Computed values

cubic CoTi (Pm-3m, cubic), vanadium-for-Co substitution, substitution level 1/16
functional: DFT-PBEsol
lattice constant a: 2.945 Å
avg. dopant–NN distance (8 neighbors): 2.554 Å
change in cell volume per atom: 0.432 %

Hf4Zr4Ir4CoNi3 (P-43m)
functional: DFT-HSE06
magnetic moment per atom: 0.10 μ_B/atom